First-principles data

## ZrHfGeN (R3m, rhombohedral)
r2SCAN results
density of states within about 0.2 eV of the Fermi level: 0.382 states/eV per atom
mean Fermi velocity: 6.431 10⁵ m/s

## Fe4Co2PtNi (C2/m, monoclinic), +2% equibiaxial strain in (001)
PBE results
longest distance from Co to its first shell of neighbours: 2.668 Å
strain normal to the (001) plane: -1.412 %

## Y3Au3Sb4 (I-43d, cubic), -1.2% equibiaxial strain in (001)
HSE06@PBE results
computed smallest direct gap: 1.104 eV

## VSTe (R3m, rhombohedral), under an applied pressure of 2 GPa
PBE+D3(BJ) results
volume: 19.0 Å³ per atom